formula; symmetry; functional; strongest infrared line [cm-1]; strongest infrared line's intensity [km/mol]; total infrared intensity [km/mol]; highest polar longitudinal frequency [cm-1]
Ni(HSeO3)2·4H2O; C2/c; r2SCAN+U+rVV10 and HSE06; 3190; 5689; 28160; 3501
Ag3CuS2; I41/a; r2SCAN; 213; 266; 717; 380
Li6WN4; P42/nmc; r2SCAN; 748; 2461; 7866; 897
Co3O8Sr2; P-1; r2SCAN+U and HSE06; 536; 1892; 9313; 728